| crystal | system | method | remark | mean ICOHP of the intact back bonds to O before the modification (surface Hf bonded to 1 F of the added atoms) [eV] | mean ICOHP of the intact back bonds to O after the modification (surface Hf bonded to 1 F of the added atoms) [eV] |
|---|---|---|---|---|---|
| hydroxylated monoclinic HfO2(-111), with 2.3 terminal OH and 2.3 bridging OH per nm², after replacing 1.5 OH per nm² by F | 1.31 nm² cell | r2SCAN+rVV10 | from a provisional projection | -4.13 | -4.14 |